Computed values

Calculations on an O atom (bonded to 2 In and 2 Zn; 2.18 Å from the defect) at interstitial H (charge -1; as a hydroxyl; nearest metals Zn at 2.5 Å, In at 2.5 Å, Zn at 2.5 Å, Zn at 2.6 Å and In at 2.7 Å) in non-crystalline In–Ga–Zn oxide with [In]:[Ga]:[Zn] = 2:1:3 with LAK on r2SCAN geometries (remark: such values missed their lab check; a learned potential made the glass; it may ionize in a larger cell; metals trap two of the electrons, and in HSE06 such forms are almost never as stable as charge +1) yield a C_Q (e²qQ/h) of ¹⁷O of 1.49 MHz.
Calculations on an In atom (with a share of the trapped electrons; neighbours O at 2.09, 2.17 and 2.23 Å; nearest metal Zn at 2.62 Å; 2.74 Å from the defect) at interstitial H (charge -1; as a hydroxyl; nearest metals Zn at 2.3 Å, Zn at 2.5 Å, Zn at 2.7 Å, In at 2.7 Å and In at 2.7 Å) in amorphous In-Zn-O with In:Zn = 1:3 with r2SCAN (remark: not checked against measurements; a learned potential made the glass; it may ionize in a larger cell; metals trap two of the electrons, and in HSE06 such forms are almost never as stable as charge +1; without the cell's charged background, about 0.2 eV higher per unit of positive charge; with the core hole its sign may differ) yield an initial-state In 1s core-level binding energy shift relative to the In average in the defect-free film of 0.12 eV and an initial-state In 1s core-level shift (CLS) from the same atom's binding energy in the pristine structure of -0.35 eV.